DFT results

K3TaSe2S2 (Fmm2, no. 42)
functional: HSE06
computed Eg (direct): 3.14 eV
computed Eg (with SOC): 3.10 eV
computed smallest direct gap including spin–orbit coupling (SOC): 3.10 eV

K2Ti(IO3)6 (R-3)
functional: HSE06
computed Eg (direct): 4.15 eV
computed Eg (with SOC): 3.98 eV
computed smallest direct gap including spin–orbit coupling (SOC): 4.12 eV

Na2LiPdF6 (P21/c, no. 14)
functional: r2SCAN
computed Eg (direct): 1.04 eV

Sr8As5Cl (I-4, no. 82)
functional: HSE06
computed Eg (direct): 1.82 eV
computed Eg (with SOC): 1.75 eV

CdGaTaO5 (C2/c, no. 15)
functional: HSE06
computed Eg (direct): 4.22 eV
computed Eg (with SOC): 4.14 eV
computed smallest direct gap including spin–orbit coupling (SOC): 4.22 eV

Sr6Ag3Fe5O10Se4 (C222, no. 21)
functional: HSE06
computed Eg (direct): 1.16 eV

Mg2ZrS4 (P4122)
functional: HSE06
computed Eg (direct): 2.40 eV
computed Eg (with SOC): 2.37 eV

Y2NCl3 (Pbcn, no. 60)
functional: HSE06
computed Eg (direct): 4.85 eV
computed Eg (with SOC): 4.85 eV

KAgThCl6 (P-31c, no. 163)
functional: HSE06
computed Eg (direct): 5.32 eV
computed Eg (with SOC): 5.27 eV
computed smallest direct gap including spin–orbit coupling (SOC): 5.29 eV

MnS2 (Pmn21, no. 31)
functional: HSE06
computed Eg (direct): 1.13 eV

Cs2CaP4O12 (I-4)
functional: HSE06
computed Eg (direct): 7.53 eV
computed Eg (with SOC): 7.47 eV

NdTmS3 (P21/m, no. 11)
functional: HSE06
remark: 4f levels left out
computed Eg (direct): 1.39 eV